Sc4MgAg3 (Pmmm), (112) surface
functional: DFT-r2SCAN
surface energy σ: 1.2 J/m^2

Nd<sub>3</sub>Li<sub>4</sub>Ge<sub>4</sub> (Immm, orthorhombic), (011) surface plane
functional: DFT-r2SCAN
surface energy σ: 1.0 J/m^2

Cd<sub>2</sub>Si<sub>2</sub>AsP<sub>3</sub> (C2, monoclinic), (001) surface plane
functional: DFT-r2SCAN
surface energy σ: 0.8 J/m^2

Na<sub>7</sub>CsBr<sub>2</sub> (P4/mmm, tetragonal), (110) surface plane
functional: r²SCAN+rVV10
surface energy σ: 0.2 J/m^2

Hg<sub>4</sub>Se<sub>3</sub>S (Pmn2<sub>1</sub>, orthorhombic), (210) surface plane
functional: r²SCAN+rVV10
remark: perhaps lowered by a distortion
surface energy σ: 0.3 J/m^2

CaGeO<sub>3</sub> perovskite (Pnma, orthorhombic), (011) surface plane
functional: DFT-r2SCAN
surface energy σ: 1.2 J/m^2

BeTe (P6<sub>3</sub>mc, hexagonal), (11-22) surface plane
functional: r²SCAN+rVV10
remark: may be polar
surface energy σ: 0.8 J/m^2

Ga<sub>7</sub>ScN<sub>8</sub> (Cm, monoclinic), (001) surface plane, another cut
functional: DFT-r2SCAN
surface energy σ: 1.8 J/m^2

Li2HgTe2 (Fdd2), (010) surface
functional: r²SCAN+rVV10
surface energy σ: 0.2 J/m^2

WCu<sub>4</sub>O<sub>5</sub> (I-4, tetragonal), (301) surface plane
functional: r²SCAN+U
remark: may be polar
surface energy σ: 0.6 J/m^2

BiDy<sub>3</sub>K<sub>4</sub>S<sub>8</sub> (R-3m, rhombohedral), (10-14) surface plane
functional: DFT-r2SCAN
surface energy σ: 0.9 J/m^2

Rb2KAg9Au6(20-21) surface (P6/mmm)
functional: DFT-r2SCAN
surface energy σ: 0.7 J/m^2